LaAlN2 (Pna21) / DFT (r2SCAN) / density 5.35 g/cc / decomposition energy ΔE_d (compound minus competing phases) 125 meV per atom / energy of cohesion 5.75 eV/atom
cubic Ba4Tc6O19 (I23) / DFT (r2SCAN) / density 5.81 g/cc / decomposition energy ΔE_d (compound minus competing phases) 55 meV per atom / energy of cohesion 5.55 eV/atom
rhombohedral Cu37Ga9Si6 (R3m) / DFT (r2SCAN) / density 8.27 g/cc / decomposition energy ΔE_d (compound minus competing phases) 30 meV per atom
cubic Ta8CN7 (Fm-3m) / DFT (r2SCAN) / density 15.09 g/cc / decomposition energy ΔE_d (compound minus competing phases) 325 meV per atom / energy of cohesion 7.50 eV/atom / DOS at the Fermi level 0.40 per eV per atom
tetragonal Al2WO6 (P4_2/mnm) / r²SCAN+U / density 6.40 g/cc / decomposition energy ΔE_d (compound minus competing phases) 4 meV per atom
Cs2MgCl4 (Pnma) / DFT (r2SCAN) / density 2.93 g/cc / decomposition energy ΔE_d (compound minus competing phases) 15 meV per atom / energy of cohesion 3.44 eV/atom
half-Heusler MgPtSn / DFT (r2SCAN) / density 8.99 g/cc / decomposition energy ΔE_d (compound minus competing phases) -35 meV per atom / energy of cohesion 4.28 eV/atom / DOS at the Fermi level 0.41 per eV per atom
HgSe2 (P3121) / DFT (r2SCAN) / density 7.09 g/cc / decomposition energy ΔE_d (compound minus competing phases) 47 meV per atom / energy of cohesion 1.97 eV/atom
Ta3SeS8 (P21/m) / r²SCAN+D3 / density 6.64 g/cc / decomposition energy ΔE_d (compound minus competing phases) 46 meV per atom / DOS at the Fermi level 0.22 per eV per atom
orthorhombic CsBa5Ta4Nb2O18 (Pmmm) / DFT (PBEsol) / density 8.25 g/cc / decomposition energy ΔE_d (compound minus competing phases) 13 meV per atom / DOS at the Fermi level 0.21 per eV per atom
monoclinic Y2Hf3N6 (C2/m) / DFT (r2SCAN) / density 8.73 g/cc / decomposition energy ΔE_d (compound minus competing phases) 32 meV per atom / energy of cohesion 7.02 eV/atom
Mg3TiSn2N6 (Pmc21) / DFT (r2SCAN) / density 4.58 g/cc / decomposition energy ΔE_d (compound minus competing phases) 41 meV per atom / energy of cohesion 4.57 eV/atom
hexagonal ScHf2B2N2 (P6_3/mmc) / optB86b-vdW / density 9.96 g/cc / decomposition energy ΔE_d (compound minus competing phases) 38 meV per atom / DOS at the Fermi level 0.23 per eV per atom
cubic Ba4ZnGa12Ge4P6 (I-43m) / DFT (r2SCAN) / density 5.41 g/cc / decomposition energy ΔE_d (compound minus competing phases) 28 meV per atom / energy of cohesion 3.50 eV/atom
monoclinic MgPdCu2AgBi (Cm) / DFT (r2SCAN) / density 9.34 g/cc / decomposition energy ΔE_d (compound minus competing phases) 163 meV per atom / energy of cohesion 3.21 eV/atom / DOS at the Fermi level 0.17 per eV per atom
cubic CoB (F-43m) / r²SCAN+rVV10 / density 5.67 g/cc / decomposition energy ΔE_d (compound minus competing phases) 948 meV per atom / energy of cohesion 5.00 eV/atom; vs measured: CoB (orthorhombic, Pnma): density 7.25 g/cm³